{"compound": "α-cristobalite SiO2(101) with a trimethylsiloxy grafting density of 2.4 nm⁻² and 2.4 OH groups per nm²", "system": "band of the O-H stretch of OH bonded to Si (one mode per cell) at the reacting site before the step O-H* + SiMe3(NMe2) → O-SiMe3* + HNMe2, 1.6 nm² surface cell", "method": "DFT-PBEsol", "remark": "one of several forms of this termination", "average bond length for the stretching mode [angstrom]": 0.973}